{"compound": "trigonal Ta5VC3", "space_group": "P3m1", "system": "neutral vacancy on the Ta sublattice (v_Ta) (site 3 of 5), 36-atom supercell", "method": "r2SCAN", "mean outward shift of the defect site's first shell of neighbours [Å]": 0.051, "largest shift of a host atom [Å]": 0.077}
{"compound": "orthorhombic Nb13W3", "space_group": "Amm2", "system": "neutral vacancy on the W sublattice (V_W) (next to 7 Nb and 1 W), 32-atom supercell", "method": "r2SCAN", "mean outward shift of the defect site's first shell of neighbours [Å]": -0.087, "largest shift of a host atom [Å]": 0.115}
{"compound": "orthorhombic SnSi2Ge3", "space_group": "Pmm2", "system": "neutral vacancy on the Ge sublattice (V_Ge) (site 6 of 6), 24-atom supercell", "method": "r2SCAN", "mean outward shift of the defect site's first shell of neighbours [Å]": -0.197, "largest shift of a host atom [Å]": 0.377}
{"compound": "YLu2TaO7", "space_group": "Cmcm", "system": "neutral Y vacancy, 44-atom cell", "method": "r2SCAN", "mean outward shift of the defect site's first shell of neighbours [Å]": 0.176, "largest shift of a host atom [Å]": 0.263}
{"compound": "rhombohedral V2Mo2Al3", "space_group": "R-3m", "system": "neutral vacancy on the vanadium sublattice (v_V), 28-atom supercell", "method": "r2SCAN", "mean outward shift of the defect site's first shell of neighbours [Å]": -0.106, "largest shift of a host atom [Å]": 0.266}
{"compound": "rhombohedral KNa2YCl6", "space_group": "R3", "system": "neutral vacancy on the Na sublattice (V_Na) (site 1 of 2), 30-atom supercell", "method": "r2SCAN", "mean outward shift of the defect site's first shell of neighbours [Å]": 0.051, "largest shift of a host atom [Å]": 1.571}
{"compound": "monoclinic Cd5S3Se2", "space_group": "C2", "system": "neutral vacancy on the Cd sublattice (V_Cd) (site 3 of 3), 30-atom supercell", "method": "r2SCAN", "mean outward shift of the defect site's first shell of neighbours [Å]": -0.074, "largest shift of a host atom [Å]": 0.114}
{"compound": "monoclinic Sc6As5Te", "space_group": "C2/m", "system": "neutral Te antisite on the Sc site (Te_Sc) (site 2 of 2), 36-atom supercell", "method": "r2SCAN", "mean outward shift of the defect site's first shell of neighbours [Å]": 0.029, "largest shift of a host atom [Å]": 0.090}